First-principles data

PBEsol run on ordered Hf0.25Ti0.75N (010) (C2/m, monoclinic), 6.1 Å thick film finished: mean nearest-neighbour (NN) spacing = 2.013 Å, film thickness (nucleus to nucleus) = 4.529 Å, shortest nearest-neighbor distance = 1.944 Å